Simulation summary

(1 0 0) Re3Al surface (Pm-3n); GGA-PBEsol; γ_surf: 2.4 J m⁻²
(11-20) Al4Ge3SiSe4 surface (P3m1); r2SCAN+rVV10; γ_surf: 0.9 J m⁻²